First-principles data

formula, case, theory, remark, IP [eV]
Ge2SeTe, sheet, r2SCAN+rVV10, doubtful, 4.29
SrH2S2, sheet, rVV10, -, 5.38